| formula | space group | functional | formation energy [eV/atom] |
|---|---|---|---|
| YAgZnAl | F4̄3m, #216 | r2SCAN | -0.4 |